DFT results

Within HISS, a complex of substitutional S and substitutional Ga (SSi–GaSi) in elemental silicon (N↑ − N↓ equivalent to 0 μB at q = +1 and 1 μB at q = 0) (remark: from an extrapolated curve; such barriers missed their lab check, and real ones can be far lower) is found to have a classical electron capture barrier at charge +1 from the configuration coordinate diagram of 0.12 eV.